Within LAK on r2SCAN geometries, an O atom (bonded to 1 In, 1 Ga and 2 Zn; 3.65 Å from the defect) at interstitial H (charge +1; as a hydroxyl; nearest metals Ga at 2.5 Å, Ga at 2.6 Å, In at 2.6 Å, In at 2.7 Å and In at 2.7 Å) in InGaZnO$_4$ quenched into the amorphous state at 3 K ps⁻¹ (remark: such values missed their lab check; a learned potential made the glass) is found to have a C_Q(¹⁷O) of -2.39 MHz.